Calculated properties

formula  space group  case  experiment  theory  result
Ge2CO6  C2  -  -  GGA-PBEsol  unit-cell edge length a 7.690 angstrom; b-axis length 4.941 angstrom; lattice parameter c 5.277 angstrom; ρ 4.196 g/cm3; nearest-neighbor distance averaged over all atoms 1.548 angstrom; interaxial angle β in the conventional cell 90.28 degrees
C15 CaAl2  No. 227  -  -  PET-MAD-S 1.6 (machine-learned potential)  softest optical mode frequency at q = 0 (negative if unstable) 183.6 1/cm
TaC  No. 166  -  TaC (NaCl type, Fm-3m): density = 14.49 g/cm³  LDA  ρ 12.20 g/cm3; nearest-neighbor distance averaged over all atoms 1.776 angstrom; unit-cell edge length a 3.111 angstrom; lattice parameter c 18.80 angstrom; mean Ta-site bond distance (CN = 3) 2.121 angstrom
Mg3Zn2O5  No. 166  -1.5% uniaxial strain along [0001]  -  GGA-PBEsol  mean lateral strain ε_lat 0.341 %
Mg2Cd2P2BrCl  No. 5  -  -  GGA-PBE  unit-cell edge length a 13.48 angstrom; b-axis length 6.306 angstrom; lattice parameter c 6.030 angstrom; ρ 3.241 g/cm3; nearest-neighbor distance averaged over all atoms 2.480 angstrom; interaxial angle β in the conventional cell 115.7 degrees
Cd2ZnTe3  I-4m2  -2% biaxial strain in the (001) plane  -  MACE-MPA-0 (machine-learned potential)  E(ε) − E(0) 3.364 meV/atom; average in-plane normal stress (+ tensile, − compressive) -0.801 GPa
SnSi7C8  No. 6  -  -  r²SCAN  formation enthalpy -0.15 eV per atom
InGaSSe  No. 187  -  -  PBE+D3(BJ)  stiffness matrix element C13 11.74 GPa; stiffness matrix element C33 34.96 GPa; stiffness matrix element C44 11.16 GPa; VRH Poisson's ratio 0.246
φ-AgIn2  No. 140  +3.6% biaxial strain in the (100) plane  -  GGA-PBE  near-Fermi-level density of states (DOS, window half-width ≈ 0.2 eV) 0.399 states/eV per atom; average in-plane normal stress (+ tensile, − compressive) 1.783 GPa
Ba2Hf2P3I3  No. 187  -  -  GGA-PBEsol  ρ 5.998 g/cm3; nearest-neighbor distance averaged over all atoms 2.882 angstrom; unit-cell edge length a 7.305 angstrom; lattice parameter c 6.622 angstrom; mean I-site bond distance (CN = 2) 2.952 angstrom
GeS  No. 186  -  -  rev-vdW-DF2  near-Fermi-level density of states (DOS, window half-width ≈ 0.2 eV) 0.071 states/eV per atom
InGaPAs  No. 8  -  -  GGA-PBE  shortest As–neighbor distance in the first coordination shell 2.458 angstrom; longest As bond length in the first coordination shell 2.654 angstrom